DFT results

Al6 Cu1 Ta1 [P4/mmm] / DFT-r2SCAN / cell volume per atom: 15.2 Å³/atom
Br3 I1 Pd2 Se2 [Pm] / rev-vdW-DF2 / cell volume per atom: 26.1 Å³/atom
Au4 Ti1 [I4/m] / SevenNet-l3i5 (machine-learned potential) / cell volume per atom: 17.5 Å³/atom
MgGeP2 [I-42d] / DFT (LDA) / cell volume per atom: 21.4 Å³/atom
C3 Si7 [Imm2] / GFN1-xTB (tight binding) / cell volume per atom: 15.4 Å³/atom
CoSb2-type iridium pernitride, -0.75% uniaxial strain along [100] / PET-OMat-S (machine-learned potential) / cell volume per atom: 9.3 Å³/atom
Ba2 Nb1 O4 [I4/mmm] / DFT-HSE06 / cell volume per atom: 16.0 Å³/atom
H1 O1 Rb1 [Cmc21] / mBEEF / cell volume per atom: 16.7 Å³/atom
MgZn2O3 [I-4m2], at 6 GPa / PET-OMat-S (machine-learned potential) / cell volume per atom: 11.8 Å³/atom
Ga3 W1 [Pmm2] / BEEF-vdW / cell volume per atom: 16.0 Å³/atom
Pb4CdTe5 [Immm] / PET-OMat-S (machine-learned potential) / cell volume per atom: 34.1 Å³/atom
Ag3 S3 Se1 V1 [R3m] / r2SCAN+SOC / cell volume per atom: 27.3 Å³/atom